First-principles data

CoNiAg (P3m1); DFT-PBEsol; volume: 12.6 Å³/atom
orthorhombic PbSiCSn (Pmm2, no. 25); PET-OMat-S (machine-learned potential); volume: 22.4 Å³/atom
tetragonal Co3GeO4 (I-42m, no. 121); DFT-PBEsol; magnetic moment: 0.90 μB/atom
C28H24N2O4S4 (P-1); HSE06+D3; calculated smallest direct gap: 2.052 eV
trigonal SnHf2S2Se4 (P3m1, no. 156), constrained to the SnPt2S2Se4 lattice; r²SCAN+rVV10; mean distance to the nearest neighbour: 2.600 Å; mean distance from the Hf site to its 6 nearest neighbours: 2.612 Å
orthorhombic Nb16CuPt (Cmmm, no. 65), biaxial ε∥ = +2.4%, (010) plane; DFT (r2SCAN); density of states within about 0.4 eV of the Fermi level: 0.956 states/eV per atom; energy relative to the unstrained cell: 12.17 meV/atom; mean in-plane stress, positive in tension: 4.275 GPa
Sn3Sb (I-42d); SevenNet-0 (machine-learned potential); formation energy: 0.02 eV/atom
orthorhombic ordered Nb3Al0.5Ga0.5 (Amm2, no. 38); LAK (remark: doubtful: it includes the strain energy of another functional's geometry); formation energy: -0.26 eV/atom